| Crystal | Space group | Case | Theory | Remark | Substitution energy [eV] |
|---|---|---|---|---|---|
| rhombohedral ordered Ga0.5Al0.5N | No. 160 | substitutional carbon on the nitrogen site (next to 1 Al and 3 Ga), site fraction 1/16 | DFT-LDA | - | 4.50 |
| orthorhombic Rb2CdGe | No. 63 | substitutional phosphorus on the germanium site, site fraction 1/8 | PET-OMat-S (machine-learned potential) | - | -0.43 |
| Ti4W4C5 | R3m | B substituting for C (site 2 of 3), 1 in 10 | HSE06 hybrid DFT | - | 0.28 |
| rhombohedral Ca3PtZn8 | No. 166 | substitutional indium on the zinc site (6-fold site), site fraction 1/32 | r2SCAN meta-GGA | - | 0.21 |
| hexagonal Hf6NiSi2 | No. 189 | substitutional germanium on the silicon site, site fraction 1/6 | r2SCAN+SOC | doubtful: it includes the strain energy of another functional's geometry | 0.06 |
| delafossite AgInO2 | No. 166 | substitutional tungsten on the silver site, site fraction 1/7 | AM05 | doubtful: it includes the strain energy of another functional's geometry | 2.52 |
| orthorhombic Ti2MoC3 | No. 62 | substitutional tantalum on the titanium site (site 1 of 2), site fraction 1/16 | r2SCAN meta-GGA | - | 0.63 |
| TaNb2C3 | C2/m | O substituting for C (site 1 of 2), 1 in 18 | MACE-MPA-0 (machine-learned potential) | - | -2.38 |